Calculated properties

Crystal	Case	Functional	Remark	Result
the reaction Ir(C2H4)2(acac)* → Ir(CH3C(O)CC(CH3)O)(C2H4)2* + H* on Ir(211)	acac: acetylacetonate	rev-vdW-DF2	this method missed its lab check; it probably has a faster way to split	forward barrier Ea,fwd, referenced to the adsorbed reactant 0.83 eV; ETS relative to the gas-phase reactant -2.37 eV
the reaction CH2C(O)CHC(C)O* → CH2C(CH)O* + CCO* on Ru(0001)	-	RPBE//rev-vdW-DF2	-	forward barrier Ea,fwd, referenced to the adsorbed reactant 0.66 eV
CHCHCCH* → CHCHC* + CH* on the Ni/Si-terminated NiSi(010) surface (b < a < c)	-	optB88-vdW//rev-vdW-DF2	the same calculation in rev-vdW-DF2 missed its lab check; a much lower path may exist	forward barrier Ea,fwd, referenced to the adsorbed reactant 1.91 eV
the reaction HCl* → Cl* + H* on Rh(111) precovered with 4.0 Cl per nm²	1.01 nm² cell	r2SCAN+rVV10//rev-vdW-DF2	the same calculation in rev-vdW-DF2 missed its lab check on clean surfaces' barriers; an adsorbed state may be short-lived; the saddle is mainly another motion than the bond's breaking; the slab's lower magnetic state isn't used	forward barrier Ea,fwd, referenced to the adsorbed reactant 0.03 eV
reaction HCl* → Cl* + H* on Si-terminated CoSi2(111) precovered with 16.1 Si per nm²	slab cell with a surface area of 1.12 nm²	r2SCAN+rVV10//rev-vdW-DF2	the same calculation in rev-vdW-DF2 missed its lab check on clean surfaces' barriers	forward barrier Ea,fwd, referenced to the adsorbed reactant 0.24 eV; Ea,rev (from separately adsorbed products) 1.96 eV; ETS relative to the gas-phase reactant 0.04 eV; transition-state energy relative to that on the clean surface, both referenced to the gas phase 0.04 eV
HI_ads → H_ads + I_ads on the (111) surface of copper	-	rev-vdW-DF2	this method missed its lab check; the path may rise further; only an estimate, as no saddle converged	forward barrier Ea,fwd, referenced to the adsorbed reactant 0.01 eV; ETS relative to the gas-phase reactant -0.32 eV
AlH2F(a) → AlHF(a) + H(a) on CoAl(110)-Al/Co	-	optB88-vdW//rev-vdW-DF2	the same calculation in rev-vdW-DF2 missed its lab check	forward barrier Ea,fwd, referenced to the adsorbed reactant 0.01 eV; ETS relative to the gas-phase reactant -3.24 eV
splitting of CH3CH* into CH3* + CH* on the mixed nitrogen/titanium-terminated TiN(100) surface	-	rev-vdW-DF2	this method missed its lab check	forward barrier Ea,fwd, referenced to the adsorbed reactant 1.34 eV
formation of NH* and C* from CNH* on the Ni-terminated (100) facet of δ-phase Ni2Si (axis convention b < a < c)	-	rev-vdW-DF2	this method missed its lab check	forward barrier Ea,fwd, referenced to the adsorbed reactant 1.85 eV
MoH* → Mo* + H* on hexagonal MoSi2(10-11) (Si-terminated)	-	rev-vdW-DF2	this method missed its lab check; the barrier may be too low, as DFT didn't follow the whole path	forward barrier Ea,fwd, referenced to the adsorbed reactant 0.41 eV
the reaction COH* → OH* + C* on Pt(111)	-	r2SCAN+rVV10//rev-vdW-DF2	the same calculation in rev-vdW-DF2 missed its lab check	forward barrier Ea,fwd, referenced to the adsorbed reactant 1.95 eV
decomposition SiCl2I2* → SiClI2* + Cl* over MnP-structured RhSi (011), Si termination, axes b < a < c	-	r2SCAN+rVV10//rev-vdW-DF2	the same calculation in rev-vdW-DF2 missed its lab check; a reactant or product has no intact minimum; further bonds break past the saddle	forward barrier Ea,fwd, referenced to the adsorbed reactant 0.39 eV; ETS relative to the gas-phase reactant -0.50 eV